Computed values

According to HSE06+D3(BJ), a sheet of GeSnI4 (-1.5% biaxial strain in its plane) has an ionization potential of 6.2 eV.
At the PBE level, a sheet of GeSb2Se2Te2 (remark: doubtful) shows an ionization potential of 5.2 eV.